Calculated properties

A sheet of MoReS4 (space group Pm) (1 layer) was studied in PBE+D3(BJ), where its electron work function equals 4.48 eV.
The (0 0 1) surface of niobium hafnium oxide (Nb2HfO6) (space group #136) (13.4 Å film) was studied in PBEsol (remark: doubtful: the cells may differ in a second way, such as a distortion that only some of them made, so their differences needn't come from the stated change), where its electron work function equals 3.53 eV.
Within AM05, the (1 0 1) surface of barium manganese arsenide (BaMn2As2) (space group #139) (7.5 Å film) (remark: not the ground state) is found to have an electron work function of 3.47 eV.
Within PBE, a (0001) slab of Ta-Mo compound TaMo4 (about 14 Å thick ({111} on the underlying cubic axes)) is found to have an electron work function of 3.94 eV.
Within PBE, a sheet of WMoTe4 (space group Pmn21) (1 layer) is found to have an electron work function of 4.37 eV.
Within PBEsol, the (10-10) C14 Laves phase Co2Ta surface (12.2 Å film) is found to have an electron work function of 4.38 eV.
The (0 0 1) surface of iron platinum silicide (FePtSi2) (space group #4) (14.0 Å film) was studied in revPBE (remark: doubtful), where its electron work function equals 4.75 eV.
Within PBEsol, the (100) surface of NiSn (space group Pnma) (8.8 Å film) is found to have an electron work function of 4.49 eV.
The (0 0 1) surface of Au-Ag-Sn compound Au2AgSn (space group #63) (7.4 Å film) was studied in optB88-vdW, where its electron work function equals 4.86 eV.
A neutral I monovacancy (VI) in a sheet of Zn2PI (36-atom cell) was studied in PBE+D3, where its electron work function equals 4.78 eV.
Within RPBE, the (1 1 0) L21 AlAu2Mn surface (4.5 Å film) is found to have an electron work function of 4.36 eV.
The (010) surface of Ag2Ni3Sn2 (space group Cm) (4.0 Å film) was studied in r2SCAN+rVV10, where its electron work function equals 4.47 eV.